We ran rev-vdW-DF2 on the reaction Mo(CH2CHCH2)Cp(CO)2* → Mo(CH2CCH2)Cp(CO)2* + H* on Mo(321) precovered with 10.8 NH per nm² (surface cell area 1.67 nm²) (remark: this method missed its lab check on clean surfaces' barriers; the clean surface was searched harder than the layer; it binds differently on the clean surface) and found that its ΔE_TS relative to the clean surface (gas-phase reference for both) is 5.34 eV.
When the reaction Rh(C2H4)2(acac)* → Rh(C2H4)2* + acac* on Rh(211) precovered with 11.2 B per nm² (1.78 nm² cell, acac: acetylacetonate) is calculated with RPBE//rev-vdW-DF2 (remark: it binds differently on the clean surface), the ΔE_TS relative to the clean surface (gas-phase reference for both) is 0.25 eV.
When the reaction Ir(cod)(Cp)* → Ir(cyclo[CCHCHCHCH])(cod)* + H* on Ir(211) precovered with 7.7 O per nm² (1.82 nm² cell, cod: 1,5-cyclooctadiene) is calculated with r²SCAN+rVV10//rev-vdW-DF2 (remark: the same calculation in rev-vdW-DF2 missed its lab check on clean surfaces' barriers; the barrier may be too low, as DFT didn't follow the whole path; the clean surface was searched harder than the layer; it binds differently on the clean surface; the clean surface's value is doubtful), the ΔE_TS relative to the clean surface (gas-phase reference for both) is 1.57 eV.